Simulation summary

amorphous InGaZnO<sub>4</sub> quenched at 270 K/ps, O atom (bonded to 1 In, 2 Ga and 1 Zn; 3.71 Å from the defect) at interstitial H (charge -1; as H on metal; nearest metals Ga at 1.7 Å, In at 2.0 Å, In at 2.7 Å, Ga at 3.1 Å and Ga at 3.1 Å); r²SCAN (remark: such values missed their lab check; a learned potential made the glass; usually not the lowest form at this charge); quadrupole coupling C_Q of ¹⁷O: -2.59 MHz; field-gradient asymmetry η: 0.60